Computed values

- a-InZnO (In:Zn = 1:5), O atom (bonded to 4 Zn; 3.08 Å from the defect) at an O vacancy (charge 0; the missing O was bonded to 4 Zn; nearest metals Zn at 1.7 Å, Zn at 1.8 Å, Zn at 1.9 Å, Zn at 2.1 Å and Zn at 3.2 Å): r2SCAN (remark: not checked against measurements; a learned potential made the glass; it may ionize in a larger cell; with the core hole its sign may differ) initial-state O 1s core-level binding energy shift relative to the O average in the defect-free film 0.15 eV, change in the atom's initial-state O 1s binding energy on introducing the defect 0.07 eV